{"formula": "Ge2SeTe3Zn2", "sg": "P4/mmm", "xc": "PET-OMat-S (machine-learned potential)", "c44 [GPa]": 21.19}
{"formula": "Co3LuP2", "sg": "P6/mmm", "xc": "PET-OMat-S (machine-learned potential)", "c44 [GPa]": 68.59, "Poisson's ratio (Hill)": 0.287, "polycrystalline longitudinal sound velocity [km s⁻¹]": 5.716, "polycrystalline shear wave velocity [km s⁻¹]": 3.123, "Debye characteristic temperature from elastic data [K]": 442.6}
{"formula": "cubic perovskite YAlO3", "sg": "Pm-3m", "lab value": "YAlO3 (perovskite structure, Pnma): longitudinal speed of sound 8.12 km/s (polycrystal), transverse speed of sound 4.57 km/s (polycrystal)", "xc": "DFT (PBE)", "c44 [GPa]": 146.0, "Poisson's ratio (Hill)": 0.221, "polycrystalline longitudinal sound velocity [km s⁻¹]": 8.480, "polycrystalline shear wave velocity [km s⁻¹]": 5.074, "Debye characteristic temperature from elastic data [K]": 769.8}
{"formula": "CoNi5O6", "sg": "P-3m1", "xc": "PET-OMat-S (machine-learned potential)", "c44 [GPa]": 93.79}
{"formula": "CuFeNi2", "sg": "R3m", "xc": "MACE-MPA-0 (machine-learned potential)", "c44 [GPa]": 55.55, "Poisson's ratio (Hill)": 0.319, "polycrystalline longitudinal sound velocity [km s⁻¹]": 5.495, "polycrystalline shear wave velocity [km s⁻¹]": 2.833, "Debye characteristic temperature from elastic data [K]": 418.7}
{"formula": "Zn2GeHfO6", "sg": "R3", "xc": "MACE-MPA-0+D3(BJ) (machine-learned potential)", "c44 [GPa]": 27.89, "Poisson's ratio (Hill)": 0.364, "polycrystalline longitudinal sound velocity [km s⁻¹]": 5.398, "polycrystalline shear wave velocity [km s⁻¹]": 2.497, "Debye characteristic temperature from elastic data [K]": 378.1}
{"formula": "As5In6Sb", "sg": "P3m1", "xc": "DFT (PBEsol)", "remark": "doubtful", "c44 [GPa]": 22.08, "Poisson's ratio (Hill)": 0.353, "empirically estimated Vickers hardness [GPa]": 2.594, "polycrystalline longitudinal sound velocity [km s⁻¹]": 3.675, "polycrystalline shear wave velocity [km s⁻¹]": 1.751, "Debye characteristic temperature from elastic data [K]": 190.3}
{"formula": "FeCo2Ni", "sg": "P-6m2", "xc": "PET-OMat-S (machine-learned potential)", "c44 [GPa]": 69.49, "Poisson's ratio (Hill)": 0.273, "polycrystalline longitudinal sound velocity [km s⁻¹]": 5.355, "polycrystalline shear wave velocity [km s⁻¹]": 2.991, "Debye characteristic temperature from elastic data [K]": 448.8}